Calculated properties

| Crystal | System | Method | Remark | Result |
|---|---|---|---|---|
| gas-phase reaction SiMe3(OEt) + H2O → SiMe3(OH) + EtOH | - | transition-state theory on ωB97M-V//PBE0-D3(BJ) | not checked against measurements; the barrier from the reactants' complex may be much higher | log10 of the pseudo-first-order rate coefficient (s⁻¹) at 200 °C under 100 Pa of the co-reactant -11.8; log10 of the pseudo-first-order rate coefficient (s⁻¹) at 300 °C under 100 Pa of the co-reactant -9.4; log10 of the pseudo-first-order rate coefficient (s⁻¹) at 400 °C under 100 Pa of the co-reactant -7.7 |
| SiPh(OMe)3 adsorbed on α-cristobalite SiO2(101) with 2.4 OSiMe3 and 2.4 OH per nm² | coverage 0.61 × 10¹⁴ cm⁻², molecular state | r²SCAN+rVV10 | one of several forms of this termination | adsorbate charge state from Bader charge analysis (net charge, electron gain negative) 0.02 e; shift in the local vacuum level above the surface upon adsorption -0.38 eV |
| Si(100)-(2×1), with one F on each dimer atom | etch step (*Si)2SiF2 → the surface without it + SiF2(g) (SiF2 leaving; once the site has reacted with 1 F2), 1.18 nm² cell | r²SCAN+rVV10 | not checked against measurements | reaction energy to the adsorbed products, before desorption 2.82 eV |
| α-gallium nitride | pair made of lithium substituting for gallium and a nitrogen monovacancy (LiGa–VN), total spin moment of 1 μB in the 0 charge state and 0 μB in the -1 charge state, with a metastable structure in the -1 charge state | DD-r²SCAN + one-dimensional multiphonon theory with HSE06 coupling | one charge is never the lowest (negative U); from an extrapolated curve; near or past the s-wave limit, so it only shows fast capture; such values missed their lab check badly, and real capture can be far faster | direct non-radiative multiphonon capture cross-section for holes at 300 K, defect initially in charge state -1 3.7e-15 cm² |
| clean wurtzite ZnO(10-10) surface | reaction ZnCl2(N2H4)* + N2H4(g) → ZnCl2(N2H4)2* at a top Zn atom (originally bonded to 3 O), 1.34 nm² supercell | rev-vdW-DF2//r²SCAN+rVV10 | not checked against measurements; a state may be metastable; the last uptake includes an O atom's return to its site | reaction energy of the ligand's uptake -0.84 eV |
| gas-phase dissociative electron attachment e⁻ + SnMe3(NEt2) → SnMe2(NEt2) + CH3⁻ | - | ωB97M-V//ωB97X-D3(BJ) | not checked against measurements | thermochemical reaction threshold ΔE(0 K) 2.82 eV |
| polar orthorhombic (Pca21) Hf0.5Zr0.5O2 with Ga on 6.25% of the cation sites and compensating vacancies on 1.56% of the O sites | (111) film at 0% biaxial strain, one quasi-random Hf15Zr15Ga2O63 cell, lowest unconstrained path found for polarization reversal in 32 formula units | HSE06 on r²SCAN+rVV10 geometries | not checked against measurements | energy barrier to polarisation reversal, ΔE_b 25.5 meV per formula unit |
| dissociative electron attachment to gas-phase NOI yielding NO⁻ + I | - | CCSD(T)//ωB97X-D3(BJ) | not checked against measurements | thermochemical reaction threshold ΔE(0 K) 0.59 eV |
| β-Si3N4(0001) with 6.0 OH/nm² and 6.0 NH/nm² | reaction Ru(PhEt)(Et-chd) → RuC8H12(H)* + C8H10* (addition of the surface's N-H to its Et-chd ligand and its Ru, with what it took from the surface in brackets, in which further bonds part too; Ru(PhEt)(Et-chd) = (1-ethyl-1,4-cyclohexadiene)(ethylbenzene)ruthenium), 1.50 nm² periodic slab, gas held at 10 Pa | transition-state theory on r²SCAN+rVV10 | this method missed its lab check on sticking probabilities; a higher saddle may lie on the way; a lower path may exist; a spin crossing wasn't calculated; the slab has a lower form; with estimated vibrations | log₁₀ of the Arrhenius prefactor for the surface reaction starting from the adsorbed state, in s⁻¹, at 250 °C 12.1; lg(k/s⁻¹) for the reaction starting from the adsorbed state, 250 °C -11.5 |
| amorphous In-Ga-Zn oxide (In:Ga:Zn = 1:1:2) | O atom (neighbours Ga at 1.84 Å (which has 4 O), Ga at 1.88 Å (4 O), Zn at 2.06 Å (4 O), Zn at 2.44 Å (4 O)), defect-free, quenched sample 5 | LAK ΔSCF on r²SCAN geometries | not checked against measurements; a learned potential made the glass | O 1s binding energy relative to the average for oxygen in the defect-free film 0.82 eV |
| SnO2 (P42/mnm) with Pb on 6.25% of the Sn sites (1.7×10²¹ cm⁻³) | periodic array of neutral dopants, at the undoped r2SCAN lattice, no spin-orbit coupling | HSE06 on r²SCAN geometries | not checked against measurements | electron–dopant scattering potential (rms matrix element × cell volume) for states 0.82 Å⁻¹ apart and 1.90 eV from the band edge 160 eV Å³ |
| elementary step HCOOH* → HCOO* + H* on CH2CHCH2-covered Mo(110) with 2.7 preadsorbed CH2CHCH2 per nm² | supercell area of 1.12 nm² | rev-vdW-DF2 | not checked against measurements | reaction energy for separately adsorbed reactants and products -1.47 eV |
| gas-phase dissociation Ni(dmamp) → Ni + dmamp | dmamp: 1-dimethylamino-2-methyl-2-propoxo | r²SCAN-D4//ωB97X-D3(BJ) | not checked against measurements; the double hybrid and the other functionals disagree; an electronic state is unsure | bond dissociation energy D_0 3.54 eV |
| an interstitial N2 molecule in amorphous InGaZnO4 (cooled at 270 K/ps) | at a site beside a void where it rests at charge 0 as an N2 molecule, with N bonded to In at 2.62 Å, and N bonded to no metal, Fermi level at the conduction band minimum, against N2 gas | DD-PBE0 | a learned potential made the glass; not checked against measurements; without dispersion; one site in one model | energy of formation for charge state 0 0.63 eV |
| AlH(CH3)Cl adsorbed on IrAl(110) exposing both Al and Ir atoms | - | RPBE//rev-vdW-DF2 | the same calculation in rev-vdW-DF2 missed its lab check on binding energies; a bond is so stretched that an adsorbate may be little more than its pieces | adsorption Gibbs free energy ΔG_ads(T, p) at T = 200 °C and p = 10 Pa, harmonic approximation -0.97 eV; adsorption Gibbs free energy ΔG_ads(T, p) at T = 300 °C and p = 10 Pa, harmonic approximation -0.71 eV; adsorption Gibbs free energy ΔG_ads(T, p) at T = 400 °C and p = 10 Pa, harmonic approximation -0.44 eV |
| monoclinic hafnia | manganese at an interstitial site (Mn_i) | r²SCAN with HSE06 band edges | a lower state may be missing | lowest stable charge state -2 e |